{"compound": "clean (110) facet of W", "system": "reaction MoO2(acac)2 → C10H13MoO6* + H* (by C-H scission; MoO2(acac)2 = bis(acetylacetonato)dioxomolybdenum) at a full inhibitor layer of butanethiol (bound by BuSH → C4H9S* + ½ H2; 6.1 per nm²), less one molecule per cell,, slab cell with a surface area of 1.48 nm²", "method": "r2SCAN+rVV10", "remark": "an unconfirmed saddle; the reference layer relaxed to a lower form", "q_Bader of the reacting W atom at the transition state [e]": 0.27, "q_Bader of the reacting C atom at the transition state [e]": -0.27, "q_Bader of the reacting H atom at the transition state [e]": -0.18}
{"compound": "aminated m-HfO2(001) (3.8 μ-NH2 and 3.8 μ-OH per nm²)", "system": "reaction Ru(tmm)(CO)3 → Ru(tmm)(CO)2* + CO (Ru(tmm)(CO)3 = tricarbonyl(trimethylenemethane)ruthenium), 1.06 nm² supercell, gas pressure 10 Pa", "method": "transition-state theory on HSE06-D3(BJ)//r2SCAN+rVV10", "remark": "r2SCAN+rVV10 missed its lab check on sticking probabilities; a lower path may exist; a lower, reacted state exists; the slab has a lower form", "Arrhenius activation energy of the reaction from the adsorbed state at 250 °C [eV]": 1.64, "base-10 logarithm of the unimolecular rate constant from the adsorbed state in s⁻¹ at 250 °C": -2.1, "decadic logarithm of the reverse reaction rate constant, k in s⁻¹, at 250 °C": 8.8, "base-10 logarithm of the reactive sticking coefficient, 250 °C": -13.4}
{"compound": "bare Cu(111)", "system": "bis(ethylcyclopentadienyl)ruthenium adsorbed on a full inhibitor layer of 1,2,4-triazole (bound by triazole → C2H2N3* + ½ H2; 5.4 per nm²), less one molecule per cell,, 1.48 nm² cell", "method": "optB88-vdW//r2SCAN+rVV10", "remark": "not checked against measurements", "molecular adsorption energy, E(surface + molecule) − E(surface) − E(molecule) [eV]": -0.94}
{"compound": "(101)-oriented α-cristobalite SiO2 with single ≡Si–OH groups at a surface concentration of 4.9 nm⁻²", "system": "reaction O-H* + Hf(NEtMe)4 → O-Hf(NEtMe)3* + HNEtMe (Hf(NEtMe)4 = tetrakis(ethylmethylamido)hafnium), slab cell with a surface area of 1.63 nm²", "method": "HSE06-D3(BJ)//r2SCAN+rVV10", "remark": "not checked against measurements", "energy of the adsorbed products relative to the separated reactants [eV]": -2.57, "ΔE_rxn (separated reactants → separated products) [eV]": -1.87, "ΔE_des (gaseous product) [eV]": 0.70}
{"compound": "TiN(111) with a full O overlayer on the next-layer N sites, a third of it H-terminated, carrying O-MoF5* from MoF6 + O-H* → O-MoF5* + HF", "system": "H2 adsorbed, slab cell with a surface area of 0.93 nm²", "method": "RPBE//r2SCAN+rVV10", "remark": "not checked against measurements", "molecular adsorption energy, E(surface + molecule) − E(surface) − E(molecule) [eV]": -0.01}
{"compound": "bare Ru(0001)", "system": "reaction Hf(MeCp)2Me2 → HfC7H10* + C6H7* + CH3* (in which further bonds part too; Hf(MeCp)2Me2 = dimethylbis(methylcyclopentadienyl)hafnium), 1.57 nm² cell", "method": "RPBE//r2SCAN+rVV10", "remark": "r2SCAN+rVV10 missed its lab check on barriers; a higher saddle may lie on the way; a lower path may exist; other bonds change too; the saddle may be that of another motion", "transition-state energy referenced to the reactants at infinite separation [eV]": 0.97}
{"compound": "clean (110) facet of Mo", "system": "reaction CoCp2 → C10H9Co* + H* (by C-H scission; CoCp2 = bis(cyclopentadienyl)cobalt), slab cell with a surface area of 1.12 nm²", "method": "RPBE//r2SCAN+rVV10", "remark": "r2SCAN+rVV10 missed its lab check on barriers; crowded by its periodic images", "transition-state energy referenced to the reactants at infinite separation [eV]": -1.16}